First-principles data

Crystal & System & Method & Remark & Result \\
\hline
a free-standing (011) film of 3 cation layers cut from monoclinic (P21/c) Hf0.5Zr0.5O2 & Hf and Zr in alternate planes, bare & r2SCAN+rVV10 & not checked against measurements & average metal–oxygen bond distance for O bonded to 2 cations on the side with the higher vacuum level 1.99 Å; average partial charge (Bader) of O with cation coordination number 2 at the higher-vacuum-level termination -1.24 e; average metal–oxygen bond distance for O bonded to 3 cations on the side with the higher vacuum level 2.12 Å; average partial charge (Bader) of O with cation coordination number 3 at the higher-vacuum-level termination -1.32 e \\
isolated slab with 5 metal-atom layers built from bulk P21/c ZrO$_2$ in the (011) orientation & uncovered surfaces & r2SCAN+rVV10 & not checked against measurements & mean M–(μ_2-O) bond distance on the face with the lower vacuum energy level 1.99 Å; Bader charge averaged over O sites bound to 2 cations on the face of lower vacuum level -1.22 e; mean M–(μ_3-O) bond distance on the face with the lower vacuum energy level 2.14 Å; Bader charge averaged over O sites bound to 3 cations on the face of lower vacuum level -1.33 e \\
freestanding (100)-oriented HfO$_2$ thin film 2 cation layers thick, cut from the ferroelectric orthorhombic Pca2_1 phase & polar axis: c, adsorbed H$_2$O: 2 per face, cell area: 25 Å² & r2SCAN+rVV10 & not checked against measurements & mean cation–O bond length for 2-coordinate O at the surface 2.01 Å; average Bader charge on surface O atoms bonded to 2 cations -1.26 e; mean cation–O bond length for 3-coordinate O at the surface 2.13 Å; average Bader charge on surface O atoms bonded to 3 cations -1.34 e; mean cation–O bond length for 4-coordinate O at the surface 2.17 Å; average Bader charge on surface O atoms bonded to 4 cations -1.32 e \\